B2GP-PLYP-D3(BJ)//ωB97X-D3(BJ) run on gaseous Cr(C2H4)(CO)4⁺, quartet, cation of: tetracarbonyl(ethylene)chromium (remark: a ground state's spin is unsure; spin-contaminated) finished: electronic energy difference E(doublet) − E(quartet) = -0.41 eV
r2SCAN+rVV10//rev-vdW-DF2 run on surface reaction O2(ad) → 2 O(ad) on Rh(111) with coadsorbed PF3 (3.0 nm⁻²), periodic surface cell of 1.01 square nanometres (remark: the same calculation in rev-vdW-DF2 missed its lab check on clean surfaces' barriers; the slab's lower magnetic state isn't used) finished: forward activation barrier from the adsorbed reactant = 0.16 eV, reverse activation barrier from the separately adsorbed products = 2.96 eV, coverage-induced shift of the transition-state energy from its clean-surface value, both relative to the gas phase = 0.00 eV
r2SCAN ΔSCF on r2SCAN+rVV10 geometries run on beta-Si3N4 (0001) (clean surface), surface N atom (bonded to 2 Si, and to Pt of the adsorbate; 0.1 Å below the adsorbate-free surface's top heavy atom) beside intact adsorbed Pt(MeCp)Me3, surface concentration Γ = 0.67 nm⁻² (remark: its lab check passed, but had no case like this; the surface is metastable, as it has a lower form; partly dissociated, with a bond stretched by over 18%; at best metastable, as a reacted form is lower) finished: N 1s core-level binding energy (CLBE, from the surface's pre-adsorption vacuum level, aligned to one measured peak) = 401.73 eV, EB(N 1s) − EB(substrate N 1s) = -0.91 eV, initial-state component of the N 1s binding energy shift with respect to the substrate line = -0.47 eV, final-state relaxation term in BE(N 1s) − BE(substrate N 1s) = -0.44 eV
r2SCAN on r2SCAN+rVV10 geometries run on non-crystalline SiC hydrogenated to 42 at.% H (cell formula Si40C44H60), reaction Si-CH3 + CH3OH → Si-OCH3 + CH4 of one molecule with one Si-CH3 bond, at a representative 1.86 Å Si–C bond, with the attacked Si coordinated by 4 C, and the leaving C by 3 H and 1 Si at 107°, 113° and 114° to that bond (remark: barely checked against measurements; the glass is a bond-switching model; probably about 0.2 eV too low, to judge by coupled cluster on molecules) finished: transition-state energy relative to the gas-phase molecule and pristine glass = 3.23 eV, barrier to reaction from the molecule's energetically most favourable state beside the bond = 2.60 eV
r2SCAN-D4/SMD//B3LYP-D4 run on HCl etching of the In-O bond of the In(OH)2(H2O)-OZn(OH)(H2O)2 cluster (model of an In, Ga, Zn or Sn oxide, e.g. IGZO or ITO) in water, 3 extra explicit H2O, [preassociated etchant] = 1 M, via initial coordination of the entering group to the metal (remark: this method missed its lab check; includes the metal's uptake of water; the metal may hold too few waters; forms with a further bridge, which can be much lower, were left out) finished: Gibbs free energy of association of the separated reactants into the reactant complex at 25 °C = -73.2 kJ mol⁻¹, Gibbs energy of activation Δ‡G for TS1 measured from the isolated reactants (formation of the In-Cl bond, 25 °C) = -52.7 kJ mol⁻¹, ΔG of the intermediate vs. separated reactants (bond intact, new ligand other than H2O on the metal, 25 °C) = -87.0 kJ mol⁻¹, G(TS2) − G(separated reactants) for the In–O bond-breaking step at 25 °C = -57.5 kJ mol⁻¹, G(product complex) − G(separated reactants) at 25 °C = -72.3 kJ mol⁻¹
LAK on r2SCAN geometries run on amorphous In-Ga-Zn-O (In:Ga:Zn = 3:1:2), O atom (bonded to 1 In and 3 Zn; 3.30 Å from the defect) at an O vacancy with one H 4.4 Å away (charge -1; as H on metal; the missing O was bonded to 3 In; the metals nearest to the vacant site are In at 1.5 Å, In at 2.2 Å, Ga at 2.5 Å, In at 2.7 Å and In at 3.5 Å) (remark: such values missed their lab check; a learned potential made the glass; it may ionize in a larger cell; metals trap two of the electrons, and in HSE06 such forms are almost never as stable as charge +1; includes a lasting rearrangement of the glass) finished: ¹⁷O quadrupole coupling C_Q (eQV_zz/h) = 1.99 MHz
PBEsol on HSE06 geometries run on rock-salt MgO, pair made of a Mg monovacancy and B incorporated on the Mg sublattice (V(Mg)–B(Mg)), charge 0, spin 1/2, about Cs symmetry, nucleus: Mg with 6 O at 2.03 to 2.14 Å, 2.14 Å from the atom with the most spin, mean of 2 alike, the higher in isotropic coupling's size of 2 such (remark: HSE06, which gave the structure, may spread the hole too far) finished: ²⁵Mg NQCC = 1.31 MHz, Voronoi spin population of the atom = -0.003 electrons
PBE0-D3(BJ)//ωB97X-D3(BJ) run on oxidative addition reaction CoH(PF3)3 + SiH2Cl2 → CoH(SiH2Cl)Cl(PF3)3 in the gas phase (remark: the same calculation in ωB97M-V missed its lab check on activation energies) finished: activation enthalpy at 298 K relative to the separated reactants on the singlet surface = -16.9 kJ mol⁻¹
ωB97M-V//r2SCAN+rVV10 run on low-cristobalite SiO2(101) with 4.9 F per nm², ligand transfer F* + ZrCl4 → Cl* + ZrFCl3, which hands Cl to a top Si atom (originally bonded to 3 O and 1 F), in-plane supercell area: 1.63 nm2 (remark: r2SCAN+rVV10 missed its lab check on barriers; a higher saddle may lie on the way) finished: activation barrier relative to the adsorbed state = 0.96 eV, energy of the TS referenced to the separated reactants = 0.47 eV, Ea,rev (from the adsorbed products) = 0.70 eV, largest cumulative energy rise from any state to a later one on the reaction and desorption pathway = 0.96 eV
r2SCAN+rVV10 run on MoO2Cl2 adsorbed on GaN(0001), with H on three in four of the top Ga atoms, coverage 0.95 per nm², intact (remark: the slab has an unscreened polarization field; at best metastable, as a reacted form is lower in r2SCAN+rVV10; a bond of the surface opens) finished: deformation energy of the substrate = 0.76 eV, E(adsorbate in adsorbed geometry) − E(relaxed free adsorbate) = 0.59 eV, interaction energy of adsorbate and substrate frozen in their adsorbed geometries = -3.17 eV, nonlocal dispersion contribution to the adsorption energy = -0.44 eV, change in zero-point energy upon adsorption = 0.03 eV, highest normal-mode wavenumber of the adsorbate in the harmonic approximation = 922 cm⁻¹
harmonic transition-state theory on RPBE//rev-vdW-DF2 run on reaction NiCp2* → Ni(cyclo[CCHCHCHCH])(Cp)* + H* on Ni/Si-terminated NiSi(111) precovered with 5.2 CH3 per nm², periodic surface cell of 1.54 square nanometres (remark: the barrier may be too high, as the path starts above the reactants' lowest state; the layer rearranges into a higher form than its reference, and a lower one may exist; may be too fast, as any rise to the separated fragments isn't counted; the reactant is unbound in this method, so this means little) finished: lg(k_fwd/s⁻¹) at 200 °C = -0.9, lg(k_fwd/s⁻¹) at 300 °C = 1.5, lg(k_fwd/s⁻¹) at 400 °C = 3.3
rev-vdW-DF2 run on bare Pd(111), ordered monolayer of the thiol C10H5F17S (R-SH → RS* + ½ H2, R = 1H,1H,2H,2H-perfluorodecyl), 3.81 molecules per nm², 1 per cell (remark: not checked against measurements; r2SCAN+rVV10's magnetism here may be an artefact) finished: average reaction energy per adsorbate (uncoated surface and gas as reference, negative = favourable) = -2.18 eV, areal reaction energy ΔE/A (uncoated surface and gas as reference, ΔE < 0 favorable) = -8.3 eV/nm², work function of the surface without the monolayer = 5.59 eV
DD-PBE0 on HSE06 geometries run on m-ZrO2, Ca incorporated on the Zr sublattice (Ca(Zr)), spin-1/2 center with charge -1 and roughly C1 symmetry (remark: this charge is never the stable one) finished: N↑ − N↓ summed over all Ca atoms = 0.00 electrons, N↑ − N↓ summed over all O atoms = 1.04 electrons, N↑ − N↓ summed over all Zr atoms = -0.03 electrons
PBEsol ΔSCF on r2SCAN+rVV10 geometries run on Si0.5Ge0.5(100) with every Si–Ge dimer saturated by OH (on Si) and H (on Ge), adjacent dimers in a row oppositely oriented, surface Si atom (bonded to O and 2 Ge, and to F of the adsorbate; 0.7 Å below the adsorbate-free surface's top heavy atom) beside reacted SF6 (split into F4S (with no bond to the surface) and 2 × F (on Si)), surface concentration Γ = 0.82 nm⁻² (remark: its lab check passed, but had no case like this; one random arrangement of the alloy; other products may be lower) finished: Si 2p3/2 core-level binding energy (CLBE, from the surface's pre-adsorption vacuum level, aligned to one measured peak) = 105.65 eV, EB(Si 2p3/2) − EB(substrate Si 2p3/2) = 1.89 eV
harmonic transition-state theory on RPBE//rev-vdW-DF2 run on reaction Ir(EtCp)* + H* → Ir* + EtCpH* on Ir(211), EtCpH: 1-ethylcyclopentadiene (remark: an adsorbate's ring lies on the surface, and has nearly left its metal; the saddle is only one stage's, and another may be higher; DFT didn't follow the whole path) finished: log10(kf/s⁻¹) at 200 °C, per site at unit coverages = -0.8, log10(kf/s⁻¹) at 300 °C, per site at unit coverages = 1.8, log10(kf/s⁻¹) at 400 °C, per site at unit coverages = 3.6
harmonic transition-state theory on optB88-vdW//rev-vdW-DF2 run on the reaction NiCl2* + Al* → AlCl* + NiCl* on Ni(111) (remark: the same calculation in rev-vdW-DF2 missed its lab check on barriers; the saddle is only one stage's, and another may be higher; DFT didn't follow the whole path) finished: log10 of the backward rate constant in site⁻¹ s⁻¹ at 300 °C and unit coverages = 8.8
PW6B95-D3(BJ)//ωB97X-D3(BJ) run on gas-phase oxidative addition Rh(C2H4)2(acac) + CH3OH -> RhH(C2H4)2(CH3O)(acac) (acac = acetylacetonate), acac: acetylacetonate (remark: the same calculation in ωB97M-V missed its lab check on transition metals' reaction enthalpies) finished: enthalpy of reaction at 298 K = 101.0 kJ mol⁻¹
r2SCAN+rVV10 run on amorphous Al2SiO5, reaction Al-O + NH3 → Al-NH2 + H-O of one molecule with one Al-O bond, at one 1.7 Å bond picked for a low transition state, with the attacked Al bonded to 4 O, and the leaving O to 2 Al at an angle of 126° to the bond (remark: barely checked against measurements; a learned potential made the glass; other bonds change too; probably about 0.2 eV too low, to judge by coupled cluster on molecules; the search is unsure in glasses with a metal; includes the molecule's move from another atom, where it may react more easily; the attacked bond doesn't fully break) finished: barrier to reaction from the molecule's energetically most favourable state beside the bond = 0.75 eV
harmonic transition-state theory on RPBE//rev-vdW-DF2 run on CH3OH* → CH3O* + H* on Mo(321) already carrying 10.8 × 10¹⁴ F adatoms/cm², periodic surface cell of 1.11 square nanometres finished: log10 of the backward rate constant in site⁻¹ s⁻¹ at 300 °C and unit coverages = 3.8
r²SCAN run on hexagonal La2O3 [P-3m1], Al on La's site next to Y on La's site, charge 0 finished: atoms-in-molecules (AIM) charge of one lanthanum atom 3.3 Å from the defect's center = 2.09 e, atoms-in-molecules (AIM) charge of one oxygen atom 3.3 Å from the defect's center = -1.44 e, atoms-in-molecules (AIM) charge of one oxygen atom 4.0 Å from the defect's center = -1.45 e, avg. Bader charge (2 O sites, 4.3 Å from defect center) = -1.41 e, atoms-in-molecules (AIM) charge of one lanthanum atom 4.4 Å from the defect's center = 2.10 e, atoms-in-molecules (AIM) charge of one lanthanum atom 4.5 Å from the defect's center = 2.11 e
ωB97M-V//r2SCAN+rVV10 run on AlOF in the amorphous phase, ligand transfer F* + SiHCl(CH3)2 → H* + SiFCl(CH3)2, which hands H to a top Al atom (originally bonded to 4 F and 2 O), in-plane supercell area: 1.39 nm2 (remark: r2SCAN+rVV10 missed its lab check on barriers; a lower path may exist; one site of one small amorphous model; the barrier may be largely the molecule's release from another site; the starting site has a lower form) finished: activation barrier relative to the adsorbed state = 1.86 eV, energy of the TS referenced to the separated reactants = 0.96 eV, Ea,rev (from the adsorbed products) = 0.39 eV
rev-vdW-DF2//r2SCAN+rVV10 run on reconstructed C54 TiSi2(001) slab with 30.6 F per nm² adsorbed, removal of one surface atom as SiF4(g), in-plane supercell area: 1.57 nm2 (remark: not checked against measurements; a rebuilt layer, which a real surface needn't reach; an upper bound) finished: removal energy at the easiest site found, with any ligands taken from the surface = 0.21 eV
ωB97X-D3(BJ) run on transition state for the gas-phase ligand-exchange reaction Co(CH2CHCH2)(CO)3 + SiCl4 → CoCl(CO)3 + SiCl3CH2CHCH2, triplet channel, reaction step 1 of 2 finished: imaginary frequency magnitude = 231 cm⁻¹, Hirshfeld fragment charge (first reactant) = 0.07 e, sum of atomic spin populations over the first reactant = 1.91
r²SCAN run on a-GaZnO (Ga:Zn = 1:1), Zn atom (bonded to 4 O; 3.85 Å from the defect) at interstitial H (charge -1; as a hydroxyl; nearest metals Zn at 2.4 Å, Ga at 2.4 Å, Zn at 2.4 Å, Zn at 2.6 Å and Ga at 3.2 Å) (remark: not checked against measurements; a learned potential made the glass; metals trap two of the electrons; includes a lasting rearrangement of the glass; without the cell's charged background, about 0.2 eV higher per unit of positive charge; with the core hole its sign may differ) finished: initial-state Zn 1s core-level shift (CLS) from the mean Zn binding energy in the defect-free film = -0.05 eV, ΔEB(Zn 1s, initial state) with respect to the same site in the defect-free cell = 0.18 eV